{"formula": "hydrolysis of the Si–O bond of Si(OSiH3)2(CH3)-OSiH3 (a low-k organosilicate cluster model) in aqueous solution", "case": "in neat water with 3 additional explicit waters, associative route", "xc": "ωB97M-V/SMD//B3LYP-D4", "remark": "this method missed its lab check", "gas-phase electronic term ΔE‡_gas of the Gibbs energy of activation at 25 °C [kJ/mol]": 94.8, "continuum solvation correction ΔΔG_solv to the free-energy barrier at 25 °C [kJ/mol]": -39.9, "ZPE contribution to ΔG‡ at 25 °C [kJ/mol]": 3.4, "finite-temperature enthalpy correction to the Gibbs free energy barrier (without ZPVE) at 25 °C [kJ/mol]": -7.2, "−TΔS contribution to ΔG‡ at 25 °C [kJ/mol]": 62.3}
{"formula": "O-vacancy defect near the interface of an amorphous SiO2 film on amorphous InGaZnO4 (model #2)", "case": "1.3 Å into the amorphous InGaZnO4 from interface 2, total charge 0, reaction: the O vacancy + H2 → 2 H on its cations", "xc": "r2SCAN", "remark": "one path at one site in one model; an end point may not be fully relaxed; not checked against measurements", "ΔEFS vs. neutral site + H2(g) [eV]": 0.26}
{"formula": "amorphous SiO2 with a surface OH concentration of 4.1 × 10¹⁴ cm⁻²", "case": "etch step (*O)3SiCl + HCl(g) → (*O)2SiCl2 + *OH (HCl breaking the Si-O back bond), initial coordination shell of the reacting Si: 3 O at 1.61, 1.62 and 1.64 Å plus 1 Cl at 2.04 Å, scissile bond 1.64 Å, supercell area 1.45 nm²", "xc": "HSE06-D3(BJ)//r²SCAN+rVV10", "remark": "r2SCAN+rVV10 missed its lab check on barriers; one patch of a glass that a learned potential made; one site of one small amorphous model; the reference surface relaxed to a lower form; the surface is metastable, as it has a lower form", "activation energy from the adsorbed state [eV]": 1.34, "transition-state energy minus the sum of the isolated reactant energies [eV]": 0.88, "backward activation energy Ea,b [eV]": 1.54}
{"formula": "amorphous In-Ga-Zn oxide (In:Ga:Zn = 2:1:1)", "case": "O atom (bonded to 1 In, 1 Ga and 1 Zn at 1.84 to 2.12 Å) (the lower in coupling of 2 such), defect-free, quenched sample 5", "xc": "r²SCAN with semicore states", "remark": "such values missed their lab check; a learned potential made the glass", "¹⁷O quadrupole coupling C_Q (eQV_zz/h) [MHz]": 4.86}
{"formula": "gas-phase dissociation HfCpF2 → HfCpF + F", "xc": "B2GP-PLYP-D3(BJ)//ωB97X-D3(BJ)", "remark": "not checked against measurements", "bond dissociation energy at 0 K [eV]": 6.79}
{"formula": "loss of one H atom from adsorbed CH2NC to the Ir(111) surface, leaving CHNC* and H*", "xc": "harmonic transition-state theory on RPBE//rev-vdW-DF2", "log₁₀ of the forward rate constant kf (s⁻¹) at 200 °C": 0.0, "log₁₀ of the forward rate constant kf (s⁻¹) at 300 °C": 2.1, "log₁₀ of the forward rate constant kf (s⁻¹) at 400 °C": 3.5, "base-10 logarithm of the per-site reverse rate constant in s⁻¹ at 300 °C and unit coverages": 5.1}
{"formula": "alpha-alumina", "case": "hydrogen in an interstitial position next to fluorine incorporated on the oxygen sublattice, charge -1, spin 1/2, about C1 symmetry, nucleus: O with 4 Al at 1.84 to 2.13 Å, 2.13 Å from the atom with the most spin", "xc": "PBEsol on HSE06 geometries", "remark": "this charge is never the stable one", "Fermi contact hyperfine coupling a_iso of ¹⁷O [MHz]": -90.4, "A_dip(¹⁷O) (A∥ = A_iso + 2A_dip) [MHz]": -5.20, "CQ(¹⁷O) [MHz]": 2.34, "atomic spin population (Voronoi partitioning) [electrons]": 0.053}
{"formula": "amorphous In-Ga-Zn oxide (In:Ga:Zn = 1:1:2)", "case": "Zn atom (neighbours O at 1.89, 1.93 and 1.94 Å; nearest metal Zn at 2.92 Å; 1.82 Å from the defect) at an O vacancy (charge +1; the missing O was bonded to 1 In, 1 Ga and 2 Zn; nearest metals Zn at 1.8 Å, In at 2.0 Å, Zn at 2.3 Å, Ga at 2.5 Å and Zn at 3.2 Å)", "xc": "HSE06 on r²SCAN geometries", "remark": "a learned potential made the glass; it may ionize in a larger cell; this form is never the stable one in HSE06", "s-orbital spin population in the atom's PAW sphere [electrons]": 0.034, "l = 1 projected spin population in the atom's PAW augmentation sphere [electrons]": 0.033, "d-projected spin population within the atomic PAW sphere [electrons]": 0.009}
{"formula": "surface decomposition of CH3CNCH2* to CH2CNCH2* + H* on the Al termination of θ-CuAl2(001)", "xc": "harmonic transition-state theory on RPBE//rev-vdW-DF2", "remark": "the surface itself rearranges", "base-10 logarithm of the per-site reverse rate constant in s⁻¹ at 300 °C and unit coverages": 3.9}
{"formula": "Sr-Hf co-doped wurtzite GaN with 4.17% Sr and 4.17% Hf on the cation sites", "case": "unstressed single-domain crystal, disorder represented by a single Ga44Sr2Hf2N48 quasirandom cell", "xc": "r2SCAN", "remark": "the same calculation in r2SCAN+rVV10 missed its lab check", "33 component of the piezoelectric strain tensor d [pm/V]": 3.7, "31 component of the piezoelectric strain tensor d [pm/V]": -1.8, "15 component of the piezoelectric strain tensor d [pm/V]": -3.4, "d33,f (clamped film, along c) [pm/V]": 2.67}
{"formula": "*Ru(C6H6) → *Ru + *C6H6 on Ru(10-11)", "xc": "harmonic transition-state theory on RPBE//rev-vdW-DF2", "remark": "an earlier saddle may be higher", "log₁₀ of the forward rate constant kf (s⁻¹) at 200 °C": 11.1, "log₁₀ of the forward rate constant kf (s⁻¹) at 300 °C": 11.4, "log₁₀ of the forward rate constant kf (s⁻¹) at 400 °C": 11.7, "base-10 logarithm of the per-site reverse rate constant in s⁻¹ at 300 °C and unit coverages": 7.8}
{"formula": "GaN:Sc (33.3 cat%), layered hexagonal structure with the layers fixed flat", "case": "epitaxial constraint: wurtzite-phase (0001), biaxial strain +3%, single quasirandom configuration, Ga32Sc16N48", "xc": "LDA", "remark": "not checked against measurements", "energy relative to the wurtzite film [meV per formula unit]": 159.6}
{"formula": "W", "sg": "Im-3m", "case": "He migration by the interstitial mechanism", "xc": "r²SCAN+rVV10 on rescaled r²SCAN geometries", "remark": "not checked against measurements", "classical energy barrier to three-dimensional migration (no ZPE) [eV]": 0.08, "migration energy Em for three-dimensional diffusion including r2SCAN ZPE [eV]": 0.07}
{"formula": "Bi atom adsorbed on the surface of a freestanding 1T-ZrSe2 monolayer", "xc": "rev-vdW-DF2", "remark": "a carrier spreads over the cell; its spin or shape changed in this method; not checked against measurements", "binding energy of the free neutral atom to the sheet (positive if bound) [eV]": 1.33}
{"formula": "gaseous GaBr", "case": "name: gallium monobromide", "xc": "ωB97X-D3(BJ)", "net Hirshfeld charge on the Ga atom [e]": 0.28, "net Hirshfeld charge on the Br atom [e]": -0.28}
{"formula": "splitting of SiH3-Br at the Si-Br bond by F⁻ under aqueous conditions", "case": "3 extra explicit H2O, [etchant] = 1 M, associative pathway", "xc": "DLPNO-CCSD(T)/CBS//B3LYP-D4 plus ωB97M-V/SMD solvation", "remark": "this method missed its lab check; no saddle was found, so a constrained structure stands in for it; in ωB97M-V/SMD it lies below a neighboring minimum, so is no barrier from that side", "Gibbs energy of activation Δ‡G for TS1 measured from the isolated reactants (formation of the Si-F bond, 25 °C) [kJ/mol]": 30.3}
{"formula": "the first transition state in the aqueous oxidation of the Ge-Si bond of Ge(SiH3)(OH)2-SiH3 (a cluster model of SiGe) by HO2⁻", "case": "4 further explicit waters, etchant at 1 mol/L, multistep oxidation; at this point: Si-O forms", "xc": "B3LYP-D4/C-PCM", "d(Ge–Si) for the bond to the leaving group [angstrom]": 2.383, "magnitude of the unstable-mode frequency [cm^-1]": 69}
{"formula": "wurtzite AlN:Hf with 6.25% cation-site substitution and 2.08% of cation sites vacant for charge compensation", "case": "(0001) layer biaxially strained by 0%, one quasi-random Al44Hf3N48 structure, one polar domain", "xc": "r²SCAN+rVV10", "remark": "this method missed its lab check", "clamped-film piezoelectric coefficient d33,f along the film normal [pm/V]": 5.22}
{"formula": "Si(100)-(2×1) with two H per dimer, one on each dimer atom", "case": "reaction MoOF4 → MoOF4* (in which the surface's Si-H bond parts), 1.18 nm² surface unit cell", "xc": "r²SCAN+rVV10", "remark": "this method missed its lab check on barriers; a higher saddle may lie on the way; a spin crossing wasn't calculated; its electronic state is in doubt; the path was followed in a higher electronic state", "transition-state level, with the zero of energy at the separated reactants [eV]": 0.81}
{"formula": "clean (111) surface of copper", "case": "reaction [C2H3O2]* + MoCl5 → Cl* + [C2H3O2]MoCl4* at a full inhibitor layer of acetic acid (bound by AcOH → C2H3O2* + ½ H2; 6.7 per nm²), less one molecule per cell,, 1.48 nm² surface unit cell", "xc": "rev-vdW-DF2//r²SCAN+rVV10", "remark": "not checked against measurements", "ΔE_rxn (separated reactants → adsorbed products) [eV]": -1.41}
{"formula": "a-InGaZnO4 at a low density of 4.75 g/cm³", "case": "In atom (bonded to 5 O; to 6 O without the defect; 2.54 Å from the defect) at an O vacancy holding one H (charge +1; as H on metal; the missing O was bonded to 2 In, 1 Ga and 1 Zn; nearest metals Ga at 2.0 Å, In at 2.0 Å, In at 2.5 Å, Zn at 2.8 Å and Zn at 3.5 Å)", "xc": "LAK on r²SCAN geometries", "remark": "such values missed their lab check, which had only other elements; a learned potential made the glass", "¹¹⁵In quadrupolar coupling constant C_Q [MHz]": 282}
{"formula": "the gas-phase ion-pair formation e⁻ + GaMe3(OMe2) → GaMe2(OMe2)⁺ + CH3⁻ + e⁻", "xc": "PBE0-D3(BJ)//ωB97X-D3(BJ)", "remark": "not checked against measurements", "0 K thermochemical threshold energy [eV]": 8.16}
{"formula": "Si2ON2", "sg": "Cmc21", "case": "interstitial Pd", "xc": "HSE06", "remark": "a lower state may be missing; less sure for a partly filled d or f shell; the host's gap may be too narrow; this method missed its lab check", "trap level Et − Ev (2+/+) [eV]": 0.47, "trap depth Ec − Et (2+/+) [eV]": 6.13, "trap level Et − Ev (+/0) [eV]": 2.51, "trap depth Ec − Et (+/0) [eV]": 4.09, "trap level Et − Ev (0/2−) [eV]": 5.32, "trap depth Ec − Et (0/2−) [eV]": 1.27}
{"formula": "Si(110)/SiO2 system", "case": "Si dangling bond (backed by three Si, a centre of the Pb family) with added H near the interface, z = 0.8 Å into Si, with z = 0 at interface 2", "xc": "r2SCAN", "remark": "one site in one model; a lower structure may be missing; the same calculation in HSE06 missed its lab check", "energy required to remove the H atom to a free neutral atom at fixed defect charge 0 [eV]": 3.37, "E_bind (isolated H atom reference, EF = E_VBM(Si), > 0 if bound) [eV]": 3.37, "binding energy Eb with respect to a free H atom (EF at Si mid-gap, Eb > 0 if bound) [eV]": 3.37, "binding energy referenced to a single H atom in vacuum (n-type limit with EF at the Si CBM, positive for exothermic binding) [eV]": 3.37}
{"formula": "Sn segregated at the Σ9 (114)[1-10] symmetric tilt grain boundary in bcc Mo", "case": "1 solute atom per 0.84 nm²", "xc": "PBEsol", "remark": "only its sign in r2SCAN was checked against measurements", "Rice-Wang strengthening energy per solute atom (positive = strengthening, negative = embrittling), solute in its most stable site on either fracture surface [eV]": -1.64}
{"formula": "Ge(100)(2×1) with two H atoms per dimer (one on each Ge)", "case": "etch step (*Ge)2(*GeH)GeH + HF(g) → (*Ge)2(*GeH)GeF + H2(g) (HF replacing H), 1.28 nm² supercell", "xc": "HSE06-D3(BJ)//r²SCAN+rVV10", "remark": "its k-points omit Γ, so the gap may be too wide", "calculated thin-slab bandgap (before the etch step, surface states included) [eV]": 1.74, "position of the slab's highest filled level prior to reaction, with the vacuum level set to zero [eV]": -5.12, "energy of the lowest unoccupied state of the initial slab, referenced to vacuum [eV]": -3.38, "calculated thin-slab band gap including surface states at the transition state [eV]": 1.75, "calculated thin-slab band gap including surface states after the reaction step and removal of any gaseous product [eV]": 1.75, "highest occupied eigenvalue of the reacted slab, referenced to the vacuum level, with no gas-phase products present [eV]": -5.41}
{"formula": "Cl substituting for Al at the coincidence interface of NiAl(110) with Ta-terminated WC-type TaN(0001)", "case": "one solute atom per 1.51 nm², matched at 13:20 surface cells, rotated by 16.1°, TaN strained by 1.5% and -0.6%", "xc": "PBEsol", "remark": "the same calculation in r2SCAN missed its lab check; an idealized interface, with no sites tried inside the TaN; the conductor would break within itself first", "ΔW_sep per solute atom (Rice-Wang), solute on the TaN fracture surface, negative for embrittlement [eV]": -3.07}
{"formula": "H/Si(001)-(2×1) with rebonded SB-type steps", "case": "reaction H* + H* → H2(g) (recombinative desorption) at two neighbouring rebonded atoms at a step's foot (Si-H and Ge-H), surface cell area 4.73 nm²", "xc": "rev-vdW-DF2//r²SCAN+rVV10", "remark": "not checked against measurements", "ΔE_rxn (separated products) [eV]": 1.87, "ΔE_rxn (adsorbed products, before desorption) [eV]": 1.79, "E_des of the gaseous product [eV]": 0.08}
{"formula": "an antiparallel bilayer of HfSe2 on ZrSe2 in AbC CbA stacking", "case": "sites lettered from the bottom, anions in capitals, strained to a common lattice", "xc": "LDA", "remark": "not checked against measurements; rough, as the gap is nearly or fully closed", "total energy relative to the AbC AcB stacking [meV per unit cell]": 60.81, "d_int (distance between the layers' facing atomic planes) [angstrom]": 3.464, "change in electrostatic potential from the bottom vacuum to the top vacuum [mV]": 62.6}
{"formula": "gaseous Pt(PF3)", "case": "name: (trifluorophosphine)platinum", "xc": "B2GP-PLYP-D3(BJ)//ωB97X-D3(BJ)", "remark": "not checked against measurements", "vertical IP [eV]": 9.19, "adiabatic ionization potential [eV]": 8.86, "vertical electron affinity (VEA) [eV]": 1.13, "electron affinity E(optimized neutral) − E(optimized anion) [eV]": 1.32, "vertical detachment energy (VDE) of the anion [eV]": 1.52}
{"formula": "AlN(0001) with 0.75 ML NH2 + 0.25 ML NH3 on the surface Al atoms", "case": "reaction N-H* + MoO2(acac)2 → N-MoO2(acac)* + Hacac (MoO2(acac)2 = bis(acetylacetonato)dioxomolybdenum), lateral cell area 1.00 nm², under 10 Pa of gas", "xc": "transition-state theory on HSE06-D3(BJ)//r²SCAN+rVV10", "remark": "r2SCAN+rVV10 missed its lab check on sticking probabilities; a higher saddle may lie on the way; an unconfirmed saddle; an upper limit; from a constrained structure, not a true saddle; the polar slab has an unscreened field", "log10 of the fraction of impinging molecules that react at 250 °C": -13.5}
{"formula": "Ca-Nb co-doped wurtzite GaN with 33.3% Ca and 16.7% Nb on the cation sites", "case": "fully relaxed, single Ga24Ca16Nb8N48 SQS", "xc": "r²SCAN+rVV10", "remark": "the same calculation in HSE06 missed its lab check", "calculated bandgap energy (counting any defect levels) [eV]": 1.33}